Calculated properties

Within PET-OMat-S+D3(BJ) (machine-learned potential), Hg2Mg5Se3Te4 in R3m is found to have a compression modulus of 42 GPa.